| Formula | Space group | System | Method | Remark | Result |
|---|---|---|---|---|---|
| Ba3HfNb4O15 | P4bm | (001) surface | r²SCAN | - | E_surf 0.8 J m-2 |
| Cs2PbW2MoO12 | C2 | - | r²SCAN | - | B_0 83 GPa |
| Ir2TlAs2 | I4/mmm | face: (0 0 1) | r²SCAN | - | proportion of the equilibrium crystal habit covered by {001} faces 65 % |
| UReB4 | Cmmm | - | r²SCAN | - | formation energy from the elements -0.6 eV atom⁻¹ |
| Cu3PSe2S2 | Fmm2 | - | HSE | - | theoretical band gap 1.4 eV |
| KTlAl2As4S10 | P1 | - | r²SCAN | - | density 3.29 g cm⁻³; energy relative to competing phases 26 meV atom⁻¹; atomisation energy per atom 3.48 eV atom⁻¹ |
| NiOs9Cu6Zn2H2 | P3m1 | - | r²SCAN | - | atomic volume 12 Å³/atom |
| BaSr2V2O8 | R-3m | - | r²SCAN | - | formation energy from the elements -3.1 eV atom⁻¹ |
| NaTlCu12Al16Th2O48 | Cmmm | (010) surface | r²SCAN | - | WF 4.4 eV |
| Ca7MgMn15BeP16 | P1 | carriers: electrons | HSE06 with spin-orbit coupling where it matters, over all directions | without spin-orbit coupling | effective mass of electrons 0.75 m_0 |
| ordered W0.5Mo0.5Te0.5Se1.5 | Pm | - | HSE | - | magnetic moment 0.0 μB/atom |
| Cd4Ta3SbO14 | R-3m | - | r²SCAN | - | modulus of rigidity 95 GPa; Young's modulus 242 GPa |
| ordered Hg0.75Zn0.25Te | I-42m | - | r2SCAN+rVV10 | - | proportion of the equilibrium crystal habit covered by {001} faces 14 % |
| YHfZrO5Cl | P21/c | - | r2SCAN+rVV10 | - | modulus of rigidity 56 GPa; Young's modulus 138 GPa |
| Ti3Au2Al4 | I4/mmm | - | r²SCAN | - | density 7.35 g cm⁻³; energy relative to competing phases 134 meV atom⁻¹; atomisation energy per atom 4.30 eV atom⁻¹; DOS at the Fermi level 0.53 per eV per atom |
| Hf3CoPt2SnSb2 | Imm2 | - | r²SCAN | - | atomic volume 20 Å³/atom |
| ZrTiN2 | P63/mmc | - | r²SCAN | - | B_0 275 GPa |
| Ba3Sc2WO9 | P-3m1 | - | HSE | - | theoretical E_g (direct) 4.07 eV; density 6.60 g cm⁻³; energy relative to competing phases -43 meV atom⁻¹ |
| Ta2Co2GeSi | P21/m | (112) surface, no spin | r²SCAN | - | WF 4.7 eV |
| Mn2Sc3AlO8 | P213 | - | r2SCAN+U | - | B_0 165 GPa |
| BiSe2 | C2/m | - | optB86b-vdW | - | atomic volume 28 Å³/atom |
| Ga2GeTe | P-4m2 | - | r2SCAN+rVV10 | - | theoretical band gap 0.7 eV |
| Ba3Sc2O5F2 | I4/mmm | - | r²SCAN | - | formation energy from the elements -3.7 eV atom⁻¹ |
| K4Si5O12 | I-4 | - | r²SCAN | - | magnetic moment 0.0 μB/atom |